First-principles data

| Crystal | Case | Functional | Remark | Result |
|---|---|---|---|---|
| nitrogen substituting for oxygen in amorphous InGaZnO4 generated with a cooling rate of 3 K/ps | charge -1, as a nitride ion, with N bonded to Ga at 1.87 Å, Ga at 1.89 Å, In at 2.15 Å, In at 2.34 Å | r2SCAN | a learned potential made the glass | highest harmonic LVM wavenumber of the defect in a rigid host 714 cm⁻¹; QTAIM charge of that N atom -1.60 e |
| α-cristobalite SiO2(101) with 4.9 single silanols per nm² | etch step (*O)Si(CH3)3 + H2O(g) → *OH + Si(CH3)3(OH)(g) (H2O breaking the last Si-O back bond), 1.63 nm² cell | r2SCAN+rVV10 | so low a frequency is only rough | lower bound for the imaginary wavenumber at the transition state 178 cm⁻¹ |
| a-HfO2 with a surface OH coverage of 6.7 per nm² | reaction O-H* + Hf(OtBu)4 → O-Hf(OtBu)3* + tBuOH (Hf(OtBu)4 = tetrakis(tert-butoxo)hafnium) at a full inhibitor layer of ethanol (bound by EtOH + OH* → C2H5O* + H2O; 5.9 per nm²), cell footprint 1.19 nm² | rev-vdW-DF2//r2SCAN+rVV10 | not checked against measurements; a lower path may exist; crowded by its periodic images; from a constrained structure, not a true saddle; one patch of a glass that a learned potential made | activation barrier from the adsorbed state 5.99 eV |
| Si(100)-(2×1), with one Cl on each dimer atom | one impact of a neutral 15 eV Ar atom, incident along the normal, aimed at a point 0.1 Å from the middle of the widest gap between the top atoms, on a line that passes 1.90 Å from Si 1.2 Å below the top and 0.15 Å from Si 2.5 Å below the top, slab at 0 K, depths below the host's highest atom, negative above it | r2SCAN molecular dynamics | one trajectory, not a mean | depth coordinate of the projectile at time 533.4 fs -4.95 Å |